DFT results

DFT-r2SCAN predicts that the Cu-O pair (Cu on Co's site and interstitial O) in Co (space group Fm-3m) (108-site supercell) has a pair separation r(Cu–O) for the most stable structure identified of 3.05 Å.